r2SCAN+rVV10 predicts that a-SiO2 with surface OH (rearranged structure) after OH → Cl exchange at 4.1 sites/nm² (1.45 nm² cell) (remark: a rebuilt layer, which a real surface needn't reach; one patch of a glass that a learned potential made) has an average Bader charge, before surface modification, on surface Si atoms that receive 1 added Cl of 3.35 e, a post-modification mean Bader charge of surface Si bound to 1 added Cl of 3.30 e, an average initial length of the Si–O back bonds left unbroken by the modification, for surface Si atoms that bond to 1 added Cl of 1.627 angstrom and a mean Si–O back-bond length after modification, intact back bonds of surface Si bonded to 1 added Cl of 1.618 angstrom.
hybrid DFT (HSE06) predicts that a gallium antisite on the nitrogen site (Ga_N) in gallium nitride (charge +2, spin 1, about C3v symmetry, nucleus: Ga with 3 N at 1.90 to 1.92 Å and 1 Ga at 2.37 Å, 2.37 Å from the atom with the most spin, mean of 3 alike) has a ⁶⁹Ga quadrupole coupling constant of 42.4 MHz, a ηQ of 0.20, a site spin magnetisation (Voronoi-cell integration) of 0.174 electrons, a local s-channel spin population (PAW-sphere projection) of 0.014 electrons, an integrated p spin density inside the atomic PAW sphere of 0.090 electrons and an integrated d spin density inside the atomic PAW sphere of 0.022 electrons.
a mean-field microkinetic model on optB88-vdW//rev-vdW-DF2 (worse than guessing on published processes) gives the (EtCp)Ir(CHD)/O2/NH3 thermal ALD process for Ir on Ir(111) (doses: 10 Pa for 2 s then 100 Pa for 10 s then 100 Pa for 10 s, with 5 s purges, chd: 1,3-cyclohexadiene) (remark: this model missed its lab check; the model has no sink for the precursor's carbon, so any that stays limits growth; no growth of Ir, with solid IrO2 favoured; that may be false, as this functional puts deposition too far uphill) a net Ir gain per ALD cycle at a substrate temperature of 200 °C of 0.00 atoms/nm².
r2SCAN-D4//PBE0-D3(BJ) predicts that the gas-phase reaction Mo((CH3)3CN)2Cl2 → Mo((CH3)3CN)Cl2 + (CH3)3CN (remark: not checked against measurements; a species has a lower, rearranged form) has a ΔrH(298 K) of 435.2 kJ mol⁻¹.
LAK on r2SCAN geometries predicts that an O atom (bonded to 2 Ga and 1 Zn; 3.95 Å from the defect) at interstitial H (charge -1; as H on metal; nearest metals Ga at 1.6 Å, Zn at 1.7 Å, Ga at 2.5 Å, Ga at 3.0 Å and In at 3.0 Å) in amorphous multicomponent oxide with In, Ga and Zn cations in a mole ratio of 2:3:1 (remark: such values missed their lab check; a learned potential made the glass; usually not the lowest form at this charge; includes a lasting rearrangement of the glass) has a ¹⁷O quadrupolar coupling constant C_Q of 5.36 MHz.
r2SCAN+rVV10 + transition-state theory with a kT/h prefactor gives regular network Zn-O bond near the interface of a-InGaZnO4 with an a-HfO2 overlayer (0.4 Å into the amorphous HfO2 from interface 1, total charge 0, reaction: Zn-O + H2 → Zn-H + H-O) (remark: one path at one site in one model; the reactants have a lower arrangement; not checked against measurements) a log10 of the forward rate constant (s⁻¹) from the ZPE-corrected barrier at 125 °C of 4.6 and a log10 of the forward rate constant (s⁻¹) from the ZPE-corrected barrier at 400 °C of 8.3.
DD-PBE0 on HSE06 geometries predicts that a zinc vacancy (V_Zn) in IGZO [P2/m] (Ga and Zn ordered in rows, charge -1, spin 1/2, about Cs symmetry, nucleus: O with 2 Ga at 1.84 Å and 1 Zn at 2.16 Å, 3.06 Å from the atom with the most spin) (remark: this charge is never the stable one) has an isotropic ¹⁷O HFCC of -5.40 MHz, an A_dip(¹⁷O) (A∥ = A_iso + 2A_dip) of -5.12 MHz, a ¹⁷O quadrupole coupling constant of -4.83 MHz and a site spin magnetisation (Voronoi-cell integration) of 0.027 electrons.
a mean-field microkinetic model on RPBE//rev-vdW-DF2 (worse than guessing on published processes) predicts that thermal ALD of RuAl on Al-terminated RuAl(100) from RuF5, then Al(CH3)3 (doses: 10 Pa for 2 s then 100 Pa for 10 s, with 5 s purges) (remark: this model missed its lab check; saturation is unsure, as dense layers rebuild the surface; no growth of RuAl, with solid AlF3 favoured; that may be false, as this functional puts deposition too far uphill) has a net Al gain per ALD cycle at a substrate temperature of 100 °C of 0.00 atoms/nm² and a net Ru gain per ALD cycle at a substrate temperature of 100 °C of 0.00 atoms/nm².
ωB97X-D3(BJ) gives gaseous NbOCl3⁻ (doublet, anion of: trichlorooxoniobium) an interatomic distance d(Nb-O) of 1.698 angstrom, a distance between the central Nb atom and a coordinating Cl atom of 2.395 angstrom, a minimum bond angle θ(Cl–Nb–Cl) of 97 deg, a largest Cl–Nb–Cl bond angle of 111 deg, a min ∠Cl-Nb-O of 109 deg and a maximum Cl-Nb-O angle of 118 deg.
rev-vdW-DF2//r2SCAN+rVV10 gives TiCl4 adsorbate on a clean bixbyite In2O3(111) slab (coverage 0.56 per nm², reacted: split into TiCl3 (on In and O) and Cl (on In), 1 Ti-Cl bond opened) (remark: not checked against measurements; other products may be lower) a reactive adsorption energy relative to the gas-phase molecule (negative = exothermic) of -2.55 eV.
HISS + transition-state theory with a kT/h prefactor gives an O vacancy near the interface of Al2O3 on As-terminated In0.5Ga0.5As(001) (1.0 Å into the amorphous Al2O3 from interface 1, the upper As-terminated (001) face of In0.5Ga0.5As against Al2O3, total charge +1, reaction: H in the O vacancy → the vacancy + H on a nearby anion) (remark: one path at one site in one model; more than one step, with one saddle converged; not checked against measurements) a log10 of the forward rate constant (s⁻¹) from the ZPE-corrected barrier at 125 °C of -14.1, a log10 of the forward rate constant (s⁻¹) from the ZPE-corrected barrier at 400 °C of -2.9, a decadic logarithm of the ZPVE-corrected rate constant of the reverse reaction in s⁻¹ at 125 °C of 7.7 and a decadic logarithm of the ZPVE-corrected rate constant of the reverse reaction in s⁻¹ at 400 °C of 10.0.
rev-vdW-DF2 predicts that Sn-substitutional Pb in freestanding ML 1T-SnS2 (remark: such values missed their lab check) has an acceptor ionization energy (0/-1) of 1.40 eV, a transition level ε(0/-1) measured down from the CBM of 0.09 eV, a Fermi-level position of the 0/-1 charge-state transition, with the vacuum level as zero of -5.55 eV, a transition level ε(-1/-2) measured from the VBM of 2.02 eV, a transition level ε(-1/-2) measured down from the CBM of -0.53 eV and a Fermi-level position of the -1/-2 charge-state transition, with the vacuum level as zero of -4.93 eV.
r2SCAN on r2SCAN+rVV10 geometries predicts that one HCl molecule in amorphous SiO2 with one OH group per six Si atoms (Si36O75H6 model) (at one cell's lowest site, centred 3.1 Å from the nearest atom of the undisturbed glass, closest contact H to O 1.87 Å) (remark: not checked against measurements; the glass is a bond-switching model) has an E_sol (vs. free gas, < 0 if bound) of -0.19 eV.
PBE0-D3(BJ) gives gaseous [CoI2]2 (remark: a ground state's spin is unsure) a closest Co-I separation between the central atom and its ligands of 2.432 angstrom, a r_max(Co–I), central atom to ligand of 2.600 angstrom, an intrinsic atomic orbital (IAO) charge of the central Co atom of 0.98 e, a Bader charge of the central Co atom of 0.88 e and a r(M···M) between the two central atoms of 3.343 angstrom.
scalar-relativistic r2SCAN gives an isolated Mn⁰–Tc⁰ atom pair (lowest electronic state found, positive if the Tc end is positive) a dipole moment function μ(R) at R = 0.6 Å of 1.70 D, a dipole moment function μ(R) at R = 0.7 Å of -0.13 D, a dipole moment function μ(R) at R = 0.8 Å of 0.11 D, a dipole moment function μ(R) at R = 0.9 Å of 0.15 D, a dipole moment function μ(R) at R = 1 Å of -0.29 D and a dipole moment function μ(R) at R = 1.1 Å of -0.10 D.
transition-state theory on HSE06-D3(BJ)//r2SCAN+rVV10 predicts that the reaction H* + H* → H2(g) (recombinative desorption) at two neighbouring top atoms (Si-H and Si-H) on H-covered (0001) surface of 4H-SiC (0.98 nm² cell) (remark: r2SCAN+rVV10 missed its lab check on barriers; a spin crossing wasn't calculated) has a lg(k/s⁻¹) at 1100 °C of 3.3, a lg(k/s⁻¹) at 1350 °C of 5.2 and a lg(k/s⁻¹) at 1600 °C of 6.6.
RPBE gives Ni substituting for Si at the coincidence interface of Pnma NiSi(010) with Ta-terminated WC-type TaN(0001) (one antisite atom per 1.42 nm², matched at 5:19 surface cells, rotated by 7.4°, TaN strained by 3.5% and -3%) (remark: the same calculation in r2SCAN missed its lab check; an idealized interface, with no sites tried inside the TaN; the conductor would break within itself first) a Rice–Wang change in the work of separation per antisite atom on the NiSi fracture surface (negative if embrittling) of 0.00 eV.
r2SCAN-D4//ωB97X-D3(BJ) predicts that the gas-phase ion-pair formation e⁻ + BMe2I → BMe2⁺ + I⁻ + e⁻ (remark: not checked against measurements) has a thermodynamic threshold (T = 0 K) of 6.69 eV.
ωB97M-V//ωB97X-D3(BJ) predicts that the homogeneous gas reaction in which MoO2I2 and AlCl3 swap ligands to yield MoO2ClI and AlCl2I (remark: not checked against measurements) has a ΔrH(298 K) of 11.5 kJ mol⁻¹, a reaction Gibbs energy ΔrG at 100 °C and 1 bar of 5.3 kJ mol⁻¹, a reaction Gibbs energy ΔrG at 200 °C and 1 bar of 3.6 kJ mol⁻¹, a reaction Gibbs energy ΔrG at 300 °C and 1 bar of 1.9 kJ mol⁻¹ and a reaction Gibbs energy ΔrG at 400 °C and 1 bar of 0.2 kJ mol⁻¹.
HSE06//r2SCAN+rVV10 predicts that the removal of one surface atom as SiH3(g) on Si(111) slab with H surface coverage of 11.7 atoms per square nanometre, built from the bare (2×2) surface with adatoms and rest atoms (1.53 nm² cell) (remark: not checked against measurements; a rebuilt layer, which a real surface needn't reach; an upper bound) has an energy cost of removal at the easiest site found, with any ligands abstracted from the surface of 2.92 eV.
r2SCAN with semicore states predicts that an O atom (bonded to 3 In and 1 Zn at 1.94 to 2.28 Å) in amorphous multicomponent oxide with In, Ga and Zn cations in a mole ratio of 4:2:3 (defect-free, quenched sample 3) (remark: such values missed their lab check; a learned potential made the glass) has a ¹⁷O quadrupolar coupling constant C_Q of -1.31 MHz.
DFT (r2SCAN) predicts that an In atom (bonded to 6 O; 3.02 Å from the defect) at interstitial H (charge -1; as a hydroxyl; nearest metals Zn at 2.6 Å, In at 2.7 Å, In at 2.8 Å, Zn at 2.9 Å and Zn at 2.9 Å) in amorphous In-Zn-O with In:Zn = 1:3 (remark: such values missed their lab check, which had only other elements; a learned potential made the glass; it may ionize in a larger cell; metals trap two of the electrons, and in HSE06 such forms are almost never as stable as charge +1) has a ¹¹⁵In nuclear quadrupole coupling constant (C_Q) of 267 MHz and an asymmetry parameter η of the electric field gradient tensor of 0.20.
hybrid DFT (HSE06) predicts that a vacancy of As in zinc-blende GaAs [F-43m] (net spin 0 μB at charge +1 and 1 μB at charge 0) (remark: one charge is never the lowest (negative U)) has a transition level ε(+1/0) measured from the VBM of 0.91 eV and a donor ionization energy (+1/0) of 0.44 eV.
ωB97M-V//PBE0-D3(BJ) gives the gas-phase reaction [GaMe2(OMe)]2 → 2 GaMe2(OMe) (remark: not checked against measurements) a dissociation enthalpy at 298 K of 186.2 kJ mol⁻¹, a free energy change ΔG for the reaction at 298 K, 1 bar of 125 kJ mol⁻¹, a free energy change ΔG for the reaction at 500 K, 1 bar of 84 kJ mol⁻¹ and a free energy change ΔG for the reaction at 700 K, 1 bar of 44 kJ mol⁻¹.